HfTaSi3C5 (Cm); r2SCAN meta-GGA; DOS near EF (about ±0.2 eV) 0.174 states/eV per atom